DFT results

| compound | space group | case | theory | nearest-neighbor Te–Ge distance [Å] | tellurium–germanium separation for the 2nd through 4th closest neighboring germanium atoms [Å] |
|---|---|---|---|---|---|
| diamond-cubic Ge | Fd$\bar{3}$m | substitutional Te impurity, net charge: +1, unpaired electrons: 1 | r²SCAN | 2.72 | 2.73 |